{"formula": "Mg2TeS", "sg": "I-42d", "xc": "r2SCAN+rVV10 and r2SCAN", "maximum longitudinal piezoelectric coefficient e33* [C/m2]": 0.27, "maximum longitudinal piezoelectric strain constant [pC/N]": 5.5, "largest piezoelectric shear constant d [pC/N]": 9.8, "magnitude of dh [pC/N]": 0.0, "largest longitudinal piezoelectric voltage constant [mV m/N]": 85.3, "largest electromechanical coupling k_t² [%]": 1.4}
{"formula": "barium gallium tin selenide Ba4Ga4SnSe12", "sg": "P-421c, #114", "xc": "r2SCAN+rVV10 and r2SCAN", "maximum longitudinal piezoelectric coefficient e33* [C/m2]": 0.04, "maximum longitudinal piezoelectric strain constant [pC/N]": 0.7, "largest piezoelectric shear constant d [pC/N]": 7.8, "magnitude of dh [pC/N]": 0.0, "largest longitudinal piezoelectric voltage constant [mV m/N]": 6.8, "largest electromechanical coupling k_t² [%]": 0.0}
{"formula": "bismuth tungsten oxide Bi2WO6", "sg": "Pca21, #29", "xc": "DFT-r2SCAN", "maximum longitudinal piezoelectric coefficient e33* [C/m2]": 4.29, "maximum longitudinal piezoelectric strain constant [pC/N]": 47.0, "largest piezoelectric shear constant d [pC/N]": 83.7, "magnitude of dh [pC/N]": 46.1, "largest longitudinal piezoelectric voltage constant [mV m/N]": 88.4, "largest electromechanical coupling k_t² [%]": 36.4}
{"formula": "hafnium zirconium oxide Hf7ZrO16", "sg": "P1, #1", "xc": "DFT-r2SCAN", "maximum longitudinal piezoelectric coefficient e33* [C/m2]": 1.38, "maximum longitudinal piezoelectric strain constant [pC/N]": 3.0, "largest piezoelectric shear constant d [pC/N]": 6.7, "magnitude of dh [pC/N]": 7.1, "largest longitudinal piezoelectric voltage constant [mV m/N]": 15.9, "largest electromechanical coupling k_t² [%]": 2.6}
{"formula": "NiMn2SnO6", "sg": "P1", "xc": "r2SCAN+U and HSE06", "maximum longitudinal piezoelectric coefficient e33* [C/m2]": 0.39, "maximum longitudinal piezoelectric strain constant [pC/N]": 3.1, "largest piezoelectric shear constant d [pC/N]": 5.8, "magnitude of dh [pC/N]": 1.1, "largest longitudinal piezoelectric voltage constant [mV m/N]": 30.0, "largest electromechanical coupling k_t² [%]": 0.5}
{"formula": "TiBa2OF6", "sg": "Cc, #9", "xc": "DFT-r2SCAN", "maximum longitudinal piezoelectric coefficient e33* [C/m2]": 0.96, "maximum longitudinal piezoelectric strain constant [pC/N]": 10.8, "largest piezoelectric shear constant d [pC/N]": 13.8, "magnitude of dh [pC/N]": 3.1, "largest longitudinal piezoelectric voltage constant [mV m/N]": 86.3, "largest electromechanical coupling k_t² [%]": 6.3}
{"formula": "LaSrAsS", "sg": "R3m, #160", "xc": "r2SCAN+rVV10 and r2SCAN", "maximum longitudinal piezoelectric coefficient e33* [C/m2]": 0.23, "maximum longitudinal piezoelectric strain constant [pC/N]": 2.2, "largest piezoelectric shear constant d [pC/N]": 4.3, "magnitude of dh [pC/N]": 0.0, "largest longitudinal piezoelectric voltage constant [mV m/N]": 12.0, "largest electromechanical coupling k_t² [%]": 0.2}
{"formula": "magnesium cadmium sulfide MgCd4S5", "sg": "I-4, #82", "xc": "r2SCAN+rVV10 and r2SCAN", "maximum longitudinal piezoelectric coefficient e33* [C/m2]": 0.39, "maximum longitudinal piezoelectric strain constant [pC/N]": 7.7, "largest piezoelectric shear constant d [pC/N]": 13.4, "magnitude of dh [pC/N]": 0.0, "largest longitudinal piezoelectric voltage constant [mV m/N]": 99.5, "largest electromechanical coupling k_t² [%]": 2.2}